Simulation summary

With r2SCAN+rVV10//rev-vdW-DF2, we obtain for MoO2Cl* dissociation to MoOCl* + O* on O/Mo(110) with an initial coverage of 8.0 O atoms/nm² (cell cross-section 1.12 nm^2) (remark: this method puts whole depositions too far uphill; the layer rearranges into a higher form than its reference, and a lower one may exist) a reaction energy with each species adsorbed separately of -0.10 eV.
With optB88-vdW//rev-vdW-DF2, we obtain for the RuCl2(CO)3 + Al → RuCl(CO)3 + AlCl reaction with all species adsorbed on Ru(0001) (remark: this method puts whole depositions too far uphill) a reaction energy with each species adsorbed separately of -0.98 eV.